Computed values

Compound & Symmetry & System & Functional & Remark & Result \\
\hline
Cs2RbAsBr6 & Fm-3m & +1.5% biaxial strain in the (001) plane & r²SCAN & - & ρ 3.642 g/cc; mean nearest-neighbour (NN) spacing 3.013 Å; d_min(Br–first shell) 2.639 Å; distance from Br to its farthest first-shell neighbor 2.663 Å; out-of-plane strain normal to (001) -0.274 % \\
boron antimonide & - & two-dimensional (2D) nanosheet & HSE & - & ionization potential (IP) 4.7 eV \\
Ga2InBAs4 & Pm & +2.4% biaxial strain in the (001) plane & DFT-LDA & doubtful: the gap is so narrow that the bands may be crossed or inverted & calculated electronic band gap 0.0 eV \\
Ru7Co & P4/mmm, tetragonal & uniaxial strain ε = -0.8% along [001] & GFN1-xTB (tight binding) & - & strain energy per atom 0.615 meV/atom; tension-positive uniaxial stress -2.195 GPa \\
GeSc2Se2Te2 & I-4m2 & +2% biaxial strain in the (001) plane, other dimensions held & GGA-PBE & - & effective mass of electrons 0.52 mₑ \\
Cu6SeS5 & Cm, monoclinic & - & DFT-LDA & doubtful: it includes the strain energy of another functional's geometry & E_form -0.3 eV/atom \\
ordered Sn0.5Si0.5O2 & Cmmm, orthorhombic & uniaxial strain ε = +1% along [100] & rigid-ion Morse (force field) & - & strain energy per atom 0.962 meV/atom; tension-positive uniaxial stress 3.039 GPa \\
ordered W0.75Mo0.25O3 & Amm2, orthorhombic & uniaxial strain ε = +1.2% along [010] & GGA-PBE & - & atomic volume 14 Å³/atom \\